{"formula": "antipolar orthorhombic (Pbca) HfO2 with Ni on 6.25% of the cation sites and compensating vacancies on 3.12% of the O sites", "case": "stress-free, one quasi-random Hf30Ni2O62 cell", "xc": "r²SCAN+rVV10", "mean Bader charge on Ni atoms [e]": 1.29, "mean Bader charge on Hf atoms [e]": 2.72, "mean Bader charge on O atoms [e]": -1.36}